{"formula": "methyl-functionalized amorphous SiO₂ (model of SiOCH) with 2.8 Si-CH₃/nm² and 1.4 OH/nm²", "case": "(1,3-cyclohexadiene)(methylcyclopentadienyl)iridium adsorbed, A = 1.45 nm² per cell", "xc": "r2SCAN+rVV10", "remark": "one patch of a glass that a learned potential made; the slab may have a lower form", "minimum Ir(molecule)–H(surface) distance [angstrom]": 2.61, "percentage elongation of the most stretched Ir-C bond of the adsorbate [%]": 3, "Bader net charge of the adsorbate [e]": 0.05}